Task: estimate the r²SCAN result for ZrNiCu₂ [Pnma].
Answer: magnetic moment 0.0 μB/atom

Q: What does r2SCAN+rVV10 give for Bi₂SbTe₅ [R-3m]?
A: The volume is 34 Å³/atom.

Q: What does spin-polarised G₀W₀@HSE06 give for orthorhombic lanthanum cuprate?
A: The margin from the conduction edge up to the lowest empty d level by G0W0 from HSE06 is 0.05 eV.

Task: estimate the r2SCAN+rVV10 result for Mg10MnBi6Te2 [P3m1].
Answer: gain of the lowest order found, collinear or not, over the try's own 10.1 meV per magnetic atom, gain of a non-collinear order with the crystal held 8.3 meV per magnetic atom, angle between the nearest spins that lie on no one line 120 °, gain of a non-collinear order over the lowest collinear one 8.0 meV per magnetic atom, gain of a non-coplanar order over the lowest flat or collinear one 0.0 meV per magnetic atom and lead of the lowest order, collinear or not, over parallel spins 80 meV per magnetic atom

Q: What does r2SCAN+rVV10 give for Sc2Te2S [Fddd]?
A: The formation energy is -1.7 eV/atom.

Task: estimate the r2SCAN+rVV10 result for Rh₃SbTe₅ [Cm].
Answer: volume 24 Å³/atom

Task: estimate the r2SCAN+U result for NaNi₂In₃O₇ [R-3m].
Answer: volume 14 Å³/atom

Task: estimate the r2SCAN+U+rVV10 result for MoSeF₇ [P-1].
Answer: volume 15 Å³/atom

Q: What does r²SCAN give for Co2Ni3 [I4/mmm]?
A: The shear modulus is 96 GPa and the Young's modulus is 251 GPa.
In the lab, Co0.4Ni0.6 (alloy, Fm-3m) shows a Young's modulus of 199.07 GPa (film, electrodeposited).

Task: estimate the r²SCAN result for the (10-16) facet of MoAgAsS [P6₃mc] (remark: may be polar).
Answer: surface energy 1.1 J/m2

Q: What does r²SCAN give for PdSi₆ [Pmm2]?
A: The formation energy is -0.1 eV/atom.

Q: What does r²SCAN give for InGe₃N₅ [P-6m2]?
A: The volume is 12 Å³/atom.